First-principles data

When the (100) surface of YNi2B2C (I4/mmm) (7.0 Å film) is calculated with r2SCAN, the mean density of states in a window of roughly ±0.2 eV centred on EF is 0.451 states/eV per atom. When rutile iridium oxide is calculated with PBE, the ΔEf is -0.79 eV/atom. When it is measured, the formation enthalpy is -57.7 kcal/mol (TiO2 type, 298 K). We ran PBEsol on the (110) surface of MnZn (Pm-3m) (8.3 Å film) and found that its average distance from each atom to its closest neighbor is 2.564 angstrom, its slab thickness between the outermost nuclei is 6.715 angstrom and its minimum nearest-neighbour distance is 2.558 angstrom. When ordered Ga2S1.5Te1.5 (Cm) is calculated with PBE+D3(BJ), the average distance from S to its 3 nearest neighbors is 2.504 angstrom. When the NbSiAs (100) surface (P4/nmm) (8.8 Å thin film) is calculated with r2SCAN (remark: doubtful: it includes the strain energy of another functional's geometry), the specific surface energy is 1.98 J m-2. When the Na2MnN2 (11-20) surface (P-3m1) (8.9 Å thin film) is calculated with PBEsol, the mean density of states in a window of roughly ±0.2 eV centred on EF is 0.236 states/eV per atom, the spin polarization around the Fermi energy is 5.69 % and the highest spin magnetic moment among all atomic sites is 2.286 μB. We ran MACE-MPA-0 (machine-learned potential) on MgZnSnGeO6 (R3) and found that its V/N is 11.1 Å^3/atom. When the B2 AuZn (110) surface (13.5 Å thin film) is calculated with PBE, the mean density of states in a window of roughly ±0.2 eV centred on EF is 0.312 states/eV per atom. When the YRh2Ge2 (100) surface (I4/mmm) (6.1 Å thin film) is calculated with r2SCAN, the specific surface energy is 1.77 J m-2. We ran LDA on a two-dimensional structure of VSeTe (P-3m1) (1-layer) and found that its electronic DOS g(EF) is 0.688 states/eV per atom, its spin polarization around the Fermi energy is -2.66 % and its highest spin magnetic moment among all atomic sites is 0.553 μB. When a neutral W vacancy (site 2 of 2) in MgZnW2O8 (P2) (24-atom cell) is calculated with LDA+U, the total spin magnetic moment of the cell is 5.998 μB and the highest spin magnetic moment among all atomic sites is 1.016 μB. When HfNb5N6 (P-6m2) is calculated with MACE-MPA-0 (machine-learned potential), the C44 is 181.5 GPa. We ran PBEsol on the GdLi (110) surface (Pm-3m) (5.2 Å thin film) (remark: doubtful) and found that its mean density of states in a window of roughly ±0.2 eV centred on EF is 1.788 states/eV per atom and its spin polarization around the Fermi energy is -28.31 %. We ran PBE on the Bi2Sb2Se3Te3 (010) surface (Cm) (8.4 Å thin film) and found that its ionisation energy is 5.05 eV. We ran r²SCAN+D3(BJ) on the NaCuCl2 (11-20) surface (P3m1) (6.1 Å thin film) and found that its specific surface energy is 0.16 J m-2. We ran PBE on thallium gallium telluride (I4/mcm) and found that its ΔEf is -0.37 eV/atom. We ran LDA on hexagonal molybdenum phosphide and found that its cell parameter a is 3.192 angstrom, its unit-cell parameter c is 3.153 angstrom, its crystal density is 7.575 g/cm^3, its average distance from each atom to its closest neighbor is 2.425 angstrom and its minimum nearest-neighbour distance is 2.425 angstrom. Experimentally, it has a = 3.222, c = 3.191 Å (hexagonal) and a density of 7.271 g/cm³ (X-ray). We ran optB86b-vdW on a film, in (311) orientation, of aluminum (thickness of about 11 Å, with substitution of the outermost Al by Ti) and found that its spin polarization around the Fermi energy is 29.96 % and its highest spin magnetic moment among all atomic sites is 0.573 μB. When the zincblende aluminum phosphide (110) surface (7.7 Å thin film) is calculated with r2SCAN (remark: doubtful: it includes the strain energy of another functional's geometry), the specific surface energy is 1.04 J m-2. When ScRuGe (P-62m) is calculated with LDA, the ΔEf is -0.84 eV/atom. When ordered Hf0.5Zr0.5O2 (P2_1/c) is calculated with PBE, the V/N is 12.8 Å^3/atom. When Hf2ZrSe3Te3 (P3m1) is calculated with rev-vdW-DF2 (remark: doubtful: it includes the strain energy of another functional's geometry), the ΔEf is -1.11 eV/atom. When a two-dimensional structure of ordered InSe0.5S0.5 (P3m1) (thickness of 2 layers) is calculated with HSE06@PBE (remark: doubtful), the ionisation energy is 6.07 eV. When Co2Ni2PtCuAl6 (Pmm2) is calculated with PET-OMat-S (machine-learned potential), the compression modulus is 156 GPa. When a two-dimensional structure of WMoS2Se2 (Cm) (thickness of 2 layers) is calculated with HSE06@PBE (remark: doubtful), the ionisation energy is 5.28 eV. We ran PBEsol on Al6AsP5 (Cm) and found that its V/N is 20.9 Å^3/atom. When a two-dimensional structure of ordered WSe1.5S0.5 is calculated with HSEsol, the calculated widest gap in the density of states around EF is 2.279 eV and the calculated E_LUMO − E_HOMO is 2.279 eV. When the (110) surface of AlTaO4 (C2/m) (10.9 Å film) is calculated with PBE, the conduction band minimum below the vacuum level is 3.21 eV. When a two-dimensional structure of WSeTe (R3m) (thickness of 3 layers) is calculated with r²SCAN+D3(BJ) (remark: doubtful), the ionisation energy is 3.54 eV. We ran PBEsol on Sc2GaAlO6 (R3) and found that its cell parameter a is 5.100 angstrom and its unit-cell parameter c is 13.72 angstrom. When the neutral Cl vacancy in Cs2AgCrCl6 (P-3m1) (30 atoms per supercell, pure elements as reference) is calculated with PBE, the formation energy E_f is 2.10 eV. We ran optB88-vdW on the (010) surface of NiAl2 (P21/m) (4.2 Å film) and found that its mean density of states in a window of roughly ±0.2 eV centred on EF is 0.536 states/eV per atom.